crystal & space group & system & functional & ε$_{⊥}$ (normal to the (0001) plane) [%] \\
\hline
SnSi7C4Ge4 & P3m1 & -1.6% biaxial strain in the (0001) plane & PBEsol & 1.062 \\
CHf$_{2}$N$_{4}$Zr$_{3}$ & R$\bar{3}$m & +1% biaxial strain in the (0001) plane & r2SCAN & -0.748 \\
MnZnOTe & P3m1 & -2% biaxial strain in the (0001) plane & PBE & 1.813 \\
S$_{7}$SeVW$_{3}$ & P3m1 & -2% biaxial strain in the (0001) plane & PBE+D3(BJ) & 0.651 \\
Fe$_{5}$Mn & P$\bar{3}$m1 & +1.5% biaxial strain in the (0001) plane & PBEsol & -0.873 \\
BiLi$_{2}$NbO$_{6}$ & R$\bar{3}$ & +2.25% biaxial strain in the (0001) plane & PBE & -2.079 \\
ordered Ga$_{0.4}$In$_{0.2}$Al$_{0.4}$N & R3m & +1% biaxial strain in the (0001) plane & LDA & -0.343 \\
wurtzite InN & P63mc & +1.5% biaxial strain in the (0001) plane & PBEsol & -1.214 \\
ordered BiTe$_{0.5}$Se$_{0.5}$ & P3m1 & +2.25% biaxial strain in the (0001) plane & PBE+D3(BJ) & -2.551 \\
Ta7Fe6 & R-3m & -0.8% biaxial strain in the (0001) plane & PBEsol & 0.795 \\
Al$_{2}$CaSi$_{2}$ & P$\bar{3}$m1 & +3% biaxial strain in the (0001) plane & PBE & -1.815 \\
corundum-type gallia & - & +0.8% biaxial strain in the (0001) plane & PBEsol & -0.611 \\
15R-zinc(II) sulfide & - & -2% biaxial strain in the (0001) plane & PBE & 1.206 \\
SnC2Si9 & P3 & +2% biaxial strain in the (0001) plane & PBE & -0.651 \\
CsLuS$_{2}$ & P6$_{3}$/mmc & -3% biaxial strain in the (0001) plane & PBEsol & 1.582 \\
ordered Sn$_{0.2}$Si$_{0.8}$C & P3m1 & -0.75% biaxial strain in the (0001) plane & PBEsol & 0.194 \\